Simulation summary

RPBE gives Co substituting for Ti at the (011) twin boundary in C54 TiSi2 (one solute atom per 1.13 nm², with a the shortest axis and c the longest) (remark: not checked against measurements) a solute binding energy at the most stable site relative to a substitutional site in bulk TiSi2, negative if bound of 0.03 eV.